{"compound": "unsupported 6-cation-layer (010) slab cleaved from ferroelectric o-ZrO2 (Pca21)", "system": "polarization along c, HCl adsorbed on both sides, 1 per side per 27 Å² surface cell", "method": "r2SCAN+rVV10", "remark": "not checked against measurements; sensitive to the arrangement of H; the k-mesh can miss a band edge", "ionisation energy (mean of both faces) [eV]": 7.81, "electron affinity (mean of both faces) [eV]": 3.94, "calculated band gap (counting any surface states) [eV]": 3.9}